Computed values

Calculations on the Si–N bond-breaking reaction between H3PO4 and Si(NH2)2F-NH2 (silicon nitride in the cluster approximation) under aqueous conditions (3 further explicit waters, etchant at 1 mol/L, associative path) with ωB97M-V/C-PCM//B3LYP-D4 (remark: this method missed its lab check) yield a Gibbs free energy of the third intermediate (adduct) relative to the separated reactants at 25 °C of -40.1 kJ mol⁻¹, a Gibbs free energy change from the separated reactants to the fourth intermediate (an adduct) at 25 °C of -52.1 kJ mol⁻¹, a relative Gibbs free energy of TS5 (3 H transfers, 25 °C, separated reactants = 0) of -36.4 kJ mol⁻¹, a relative free energy ΔG of the adduct IM5 at 25 °C (separated reactants taken as zero) of -110.8 kJ mol⁻¹, a Gibbs free energy of TS6 (Si-N bond cleavage) relative to the separated reactants at 25 °C of -76.0 kJ mol⁻¹ and a free energy of the product complex with respect to the isolated reactants at 25 °C of -100.5 kJ mol⁻¹.
Calculations on the rupture of the Si–N linkage upon OH⁻ attack on Si(NH2)F2–N(SiH3)2 (a molecular model of silicon nitride) in aqueous media (3 further explicit waters, etchant at 1 mol/L, associative path) with LC-ωPBE-D3(BJ)/SMD//B3LYP-D4 (remark: this method missed its lab check) yield a Gibbs free energy of the third intermediate (adduct) relative to the separated reactants at 25 °C of -54.5 kJ mol⁻¹, a Gibbs free energy change from the separated reactants to the fourth intermediate (an adduct) at 25 °C of 0.5 kJ mol⁻¹, a relative Gibbs energy of transition state 5 (Si–N scission, 25 °C, separated reactants = 0) of 9.1 kJ mol⁻¹ and a free energy of the product complex with respect to the isolated reactants at 25 °C of -65.4 kJ mol⁻¹.
With r2SCAN-D4/SMD//B3LYP-D4, we obtain for aqueous Si–O scission in a SiF3-OSi(OH)3 cluster used to model SiO2 (H2O as the attacking species, ethylenediamine as the promoter) (3 further explicit waters, etchant at 1 mol/L, associative path) (remark: this method missed its lab check) a Gibbs free energy of the third intermediate (adduct) relative to the separated reactants at 25 °C of -60.4 kJ mol⁻¹, a ΔG(TS4) vs. separated reactants (Si-O breaks, H transfer, 25 °C) of -28.5 kJ mol⁻¹ and a free energy of the product complex with respect to the isolated reactants at 25 °C of -61.3 kJ mol⁻¹.
With r2SCAN-D4/SMD//B3LYP-D4, we obtain for the aqueous cleavage of the Si-O bond of Si(OH)2-O in the ring Si(OH)2O(SiH2O)4 (a cluster model of SiO2) by HF with H3O⁺ (3 further explicit waters, etchant at 1 mol/L, its parts already together, associative path) (remark: this method missed its lab check) a Gibbs free energy of the third intermediate (adduct) relative to the separated reactants at 25 °C of 37.7 kJ mol⁻¹, a Gibbs free energy of the fourth transition state (Si-O bond cleavage) relative to the separated reactants at 25 °C of 49.9 kJ mol⁻¹ and a free energy of the product complex with respect to the isolated reactants at 25 °C of 9.3 kJ mol⁻¹.
With PBE0-D3(BJ)/SMD//B3LYP-D4, we obtain for aqueous-phase scission of the tin–oxygen bond in Sn(OH)3-OSn(OH)3 (a molecular model for SnO2) by the HF2⁻ ion (1 further explicit water, etchant at 1 mol/L, a path on which the metal first binds the new group) (remark: this method missed its lab check; includes the metal's uptake of water; the metal may hold too few waters; with so few waters the separated reactants lie too high, so the etchant seems too reactive; forms with a further bridge, which can be much lower, were left out) a ΔG of INT3 vs. separated reactants (bond intact, new ligand other than H2O on the metal, 25 °C) of -101.2 kJ mol⁻¹, a Gibbs free energy of the fourth transition state (Sn-O bond cleavage) relative to the separated reactants at 25 °C of -58.1 kJ mol⁻¹ and a free energy of the product complex with respect to the isolated reactants at 25 °C of -64.7 kJ mol⁻¹.
Calculations on the aqueous cleavage of the Sn-O bond of Sn(OH)3-OGa(OH)2(H2O) (a cluster model of an oxide of In, Ga, Zn or Sn, such as IGZO or ITO) by H3PO4 (3 further explicit waters, etchant at 1 mol/L, a path on which the metal first binds the new group) with ωB97M-V/SMD//B3LYP-D4 (remark: this method missed its lab check; includes the metal's uptake of water; the metal may hold too few waters; forms with a further bridge, which can be much lower, were left out) yield a ΔG of INT3 vs. separated reactants (bond intact, new ligand other than H2O on the metal, 25 °C) of -84.6 kJ mol⁻¹ and a free energy of the product complex with respect to the isolated reactants at 25 °C of -34.9 kJ mol⁻¹.
With ωB97M-V/C-PCM//B3LYP-D4, we obtain for the rupture of the Si–N linkage of Si(NH2)2(OH)–N(SiH3)2 (a molecular model of silicon nitride) by HF and H3O⁺ acting together in water (3 further explicit waters, etchant at 1 mol/L, its parts already together, associative path) (remark: this method missed its lab check) a Gibbs free energy of the third intermediate (adduct) relative to the separated reactants at 25 °C of -106.8 kJ mol⁻¹, a Gibbs free energy change from the separated reactants to the fourth intermediate (an adduct) at 25 °C of -92.8 kJ mol⁻¹, a relative Gibbs free energy of TS5 (2 H transfers, 25 °C, separated reactants = 0) of -57.2 kJ mol⁻¹, a relative free energy ΔG of the adduct IM5 at 25 °C (separated reactants taken as zero) of -115.4 kJ mol⁻¹, a Gibbs free energy of TS6 (Si-N bond cleavage) relative to the separated reactants at 25 °C of -95.6 kJ mol⁻¹ and a free energy of the product complex with respect to the isolated reactants at 25 °C of -152.2 kJ mol⁻¹.
With LC-ωPBE-D3(BJ)/SMD//B3LYP-D4, we obtain for Si-N bond breaking by H2O (H3PO4-assisted, aqueous, Si3N4 cluster model Si(NH2)2(OH)-N(SiH3)2) (3 further explicit waters, etchant at 1 mol/L, associative path) (remark: this method missed its lab check) a Gibbs free energy of the third intermediate (adduct) relative to the separated reactants at 25 °C of -60.0 kJ mol⁻¹, a Gibbs free energy change from the separated reactants to the fourth intermediate (an adduct) at 25 °C of -66.8 kJ mol⁻¹, a relative Gibbs energy of transition state 5 (Si–O scission, 25 °C, separated reactants = 0) of -27.0 kJ mol⁻¹, a relative free energy ΔG of the adduct IM5 at 25 °C (separated reactants taken as zero) of -54.7 kJ mol⁻¹, a Gibbs energy of the sixth transition state relative to the separated reactants (Si-O forms, 25 °C) of -16.2 kJ/mol and a Gibbs free energy of intermediate 6 (adduct) relative to the separated reactants at 25 °C of -32.8 kJ mol⁻¹.
Calculations on the aqueous cleavage of the Si-N bond of Si(NH2)3-N(SiH3)2 (a cluster model of silicon nitride) by H3PO4 (3 further explicit waters, etchant at 1 mol/L, associative path) with PBE0-D3(BJ)/SMD//B3LYP-D4 (remark: this method missed its lab check) yield a Gibbs free energy of the third intermediate (adduct) relative to the separated reactants at 25 °C of -37.4 kJ mol⁻¹, a Gibbs energy of the fourth transition state relative to the separated reactants (Si-O forms and H transfer, 25 °C) of -15.5 kJ/mol, a Gibbs free energy change from the separated reactants to the fourth intermediate (an adduct) at 25 °C of -101.1 kJ mol⁻¹, a relative Gibbs free energy of TS5 (2 H transfers, 25 °C, separated reactants = 0) of -37.1 kJ mol⁻¹, a relative free energy ΔG of the adduct IM5 at 25 °C (separated reactants taken as zero) of -48.5 kJ mol⁻¹ and a Gibbs free energy of TS6 (Si-N bond cleavage) relative to the separated reactants at 25 °C of -38.5 kJ mol⁻¹.
With r2SCAN-D4/SMD//B3LYP-D4, we obtain for neutral Si–N hydrolysis of Si(NH2)2F-NHSiH3 (Si3N4 cluster model) in water (3 further explicit waters, in pure water, associative path) (remark: this method missed its lab check) a Gibbs free energy of the third intermediate (adduct) relative to the separated reactants at 25 °C of 10.6 kJ mol⁻¹, a Gibbs free energy change from the separated reactants to the fourth intermediate (an adduct) at 25 °C of -4.7 kJ mol⁻¹ and a free energy of the product complex with respect to the isolated reactants at 25 °C of -67.1 kJ mol⁻¹.
Calculations on the aqueous cleavage of the Si-O bond of Si(OH)3-OTi(OH)3 (a cluster model of a silicate of Ti) by HF with H3O⁺ (3 further explicit waters, etchant at 1 mol/L, its parts already together, associative path) with LC-ωPBE-D3(BJ)/SMD//B3LYP-D4 (remark: this method missed its lab check; includes the metal's uptake of water; the metal may hold too few waters; forms with a further bridge, which can be much lower, were left out) yield a Gibbs free energy of the third intermediate (adduct) relative to the separated reactants at 25 °C of 25.1 kJ mol⁻¹, a ΔG(TS4) vs. separated reactants (Si-O breaks, H transfer, 25 °C) of 42.3 kJ mol⁻¹ and a free energy of the product complex with respect to the isolated reactants at 25 °C of 8.0 kJ mol⁻¹.
Calculations on the breaking of the Si-O bond in SiF3-OB(OH)3⁻ (a model cluster for borosilicate glass) by HF2⁻ in aqueous solution (3 further explicit waters, etchant at 1 mol/L, associative path) with r2SCAN-D4/SMD//B3LYP-D4 (remark: this method missed its lab check; continuum solvation is poor at so high a charge) yield a Gibbs free energy of the third intermediate (adduct) relative to the separated reactants at 25 °C of -18.5 kJ mol⁻¹, a Gibbs free energy of the fourth transition state (Si-O bond cleavage) relative to the separated reactants at 25 °C of 5.4 kJ mol⁻¹ and a free energy of the product complex with respect to the isolated reactants at 25 °C of -37.5 kJ mol⁻¹.